* HfTaW$_{2}$Mo$_{4}$ (space group #123): rSCAN (remark: doubtful: it includes the strain energy of another functional's geometry) formation enthalpy -0.09 eV/atom
* HfRhNiZn (space group #119): mBEEF formation enthalpy -0.67 eV/atom
* ordered Ca$_{0.5}$Ba$_{0.5}$TiO$_{3}$ (space group #38): DFT-LDA formation enthalpy -3.47 eV/atom
* Hg4SeS2Te (space group Pm): DFT (r2SCAN) formation enthalpy -0.20 eV/atom
* SnHfSiGeO$_{7}$ (space group #1): r2SCAN+rVV10 (remark: doubtful: it includes the strain energy of another functional's geometry) formation enthalpy -2.63 eV/atom
* BaCa$_{3}$Pd (space group #221): mBEEF formation enthalpy -0.33 eV/atom
* WPt$_{3}$ (space group #47): PET-OMAD-S (machine-learned potential) formation enthalpy -0.27 eV/atom
* InAl4GaN6 (space group Cm): r2SCAN+D3(BJ) formation enthalpy -1.24 eV/atom
* SrLaAg$_{2}$Sn$_{2}$ (space group #164): optB86b-vdW formation enthalpy -0.61 eV/atom
* VWCN (space group #156): OFR2 (remark: doubtful: it includes the strain energy of another functional's geometry) formation enthalpy -0.73 eV/atom
* HgAl4As4Se (space group R3m): LAK (remark: doubtful: it includes the strain energy of another functional's geometry) formation enthalpy -0.48 eV/atom
* TiRuGe (space group P-62m): DFT (r2SCAN) formation enthalpy -0.68 eV/atom
* Hf3AlN2 (space group Immm): DFT (PBEsol) formation enthalpy -0.93 eV/atom
* ordered Ca$_{2}$SiSe$_{0.5}$S$_{3.5}$ (space group #6): r2SCAN+D3(BJ) (remark: doubtful: it includes the strain energy of another functional's geometry) formation enthalpy -1.78 eV/atom
* CaNiAgSi$_{2}$ (space group #119): DFT-LDA formation enthalpy -0.47 eV/atom
* HfMnFe$_{6}$Al$_{4}$ (space group #12): MACE-MPA-0 (machine-learned potential) formation enthalpy -0.24 eV/atom
* YAuS$_{2}$ (space group #10): WC (remark: doubtful: it includes the strain energy of another functional's geometry) formation enthalpy -1.26 eV/atom
* PtCu$_{2}$In (space group #119): hybrid DFT (HSE06) formation enthalpy -0.33 eV/atom
* TiV2C2 (space group R-3m): OFR2 formation enthalpy -0.77 eV/atom
* LiCNS (space group R3m): DFT (r2SCAN) formation enthalpy -0.45 eV/atom
* SrYIr$_{4}$ (space group #216): DFT (PBEsol) formation enthalpy -0.49 eV/atom
* Sn$_{8}$CSi (space group #82): MS-B86bl (remark: doubtful: it includes the strain energy of another functional's geometry) formation enthalpy 0.28 eV/atom
* Cd$_{4}$Zn$_{2}$SeS$_{3}$Te$_{2}$ (space group #5): SCAN+rVV10 (remark: doubtful: it includes the strain energy of another functional's geometry) formation enthalpy -0.64 eV/atom
* SrCa3Ag6In2 (space group Pm): DFT (PBEsol) formation enthalpy -0.33 eV/atom